Computed values

Q: What does PBEsol ΔSCF on r2SCAN+rVV10 geometries give for an N atom (bonded to 2 C and Si, and to Ta of the surface) of intact adsorbed SiMe3(NMe2) on clean Ta(110) surface (0.81 nm⁻² coverage) (remark: its lab check passed, but had no case like this)?
A: The N 1s core-level binding energy relative to E_F (calibrated against one experimental peak) is 399.80 eV.

Q: What does DD-PBE0 give for Cl on O's site in amorphous In-Ga-Zn oxide (In:Ga:Zn = 4:2:3) (at an O site originally bonded to In at 2.05 Å, In at 2.10 Å, In at 2.11 Å, Fermi level at the conduction band minimum, against ½Cl2 and ½O2) (remark: a learned potential made the glass; not checked against measurements; one site in one model; includes a lasting rearrangement of the glass)?
A: The formation energy of the defect in the +1 charge state is 1.76 eV.